SnIrMnTi (F-43m, #216), (110) face, d_slab = 8.7 Å / HSE (remark: doubtful) / net magnetic moment: 1.0 μB/atom
KTaO3 (Pm-3m), As substituting for Ta, 25% As / HSE / calculated widest gap near the Fermi level: 3.395 eV / calculated gap between filled and empty levels: 3.395 eV; vs measured: KTaO3 (Pm-3m): band gap = 3.5 eV (n-type)